Computed values

1. TiSi₂(001) (C54, bare) vs. SiO₂ (amorphous, 4.1 OH/nm²), initial uptake of tricarbonyl(trimethylenemethane)ruthenium after the inhibitor butanal (100 Pa; a full layer wherever it stays), precursor supplied at 10 Pa: transition-state theory on r²SCAN+rVV10 (no better than guessing on published processes) (remark: this method missed its lab check on sticking probabilities; first steps on ideal surfaces, not a film's selectivity; one patch of a glass that a learned potential made; the reference surface relaxed to a lower form; the slab has a lower form; this approach missed its lab check on selectivity; uptake on TiSi2(001) is rough) log₁₀ of the uptake selectivity ratio, TiSi₂(001) over SiO₂, at 150 °C -20.1